Ag₂Zr(BO₃)₂ (C2/m) by HSE → calculated bandgap energy 2.96 eV
SrRuO3 (I4/mcm) by r²SCAN → DOS(EF) 0.23 per eV per atom
BaPb8As6 (R-3) by r²SCAN+rVV10 → arsenic 4s band centre (filled states only, Fermi level at zero) -10.58 eV, As 4p electron count per atom (filled states) 3.8, arsenic 4p band centre (filled states only, Fermi level at zero) -2.61 eV
RbMnPaO5 (Cc) by r²SCAN+U → hole band mass in a direction inclined at 10° to [001] 4.2 m0, hole eff. mass (b direction) 7.6 m0, hole effective mass at 10° from the a* axis 7.9 m0
Sr₂CaMoO₆ (Pmmn) by r²SCAN → magnitude of CQ(Ca) 1.25 MHz, highest ν_NQR(Ca) 0.245 MHz, electric field gradient (EFG) Vzz at molybdenum nuclei 2.53 ×10²¹ V/m², ηQ(Mo) 0.20, magnitude of CQ(Mo) 1.35 MHz, highest ν_NQR(Mo) 0.401 MHz
Ni₅SiSb (P4/mmm) by r²SCAN → avg. Bader charge (Ni) -0.17 e, avg. Bader charge (Si) 0.59 e, avg. Bader charge (Sb) 0.27 e
Cs₂RuBr₆ (I4/mmm) by r²SCAN+rVV10 → conduction-band effective mass 17.00 m0
BaSrF4 (R-3m) by r²SCAN → valence-band hole effective mass within the ab plane 18 m0, mh* along c 18 m0
V₆WRu₅ (Cmmm) by r²SCAN → elastic shear modulus 115 GPa, tensile modulus 301 GPa, Poisson's ratio (μ) 0.30, density 10.1 g/cm³, hydrostatic bulk modulus 256 GPa, universal elastic anisotropy index 0.03
La₄Pt₂Au (I4₁/amd) by r²SCAN → optical dielectric constant (real part, 633 nm) -8.6, dielectric loss factor ε″ at 633 nm wavelength 12
TaFeRu2 (Fm-3m) by r²SCAN → absolute local spin moment on Fe including SOC 3.48 μB, absolute local spin moment on Ru including SOC 0.70 μB, total spin mag. moment incl. SO coupling 4.75 μB per formula unit
Cs2CO3 (P63/mmc) by r²SCAN → distance to the convex hull 14 meV atom⁻¹, cohesive energy per atom 4.78 eV atom⁻¹, density 4.19 g/cm³; vs experiment: Cs2CO3 (monoclinic, P21/c): density 4.24 g/cm³ (298 K)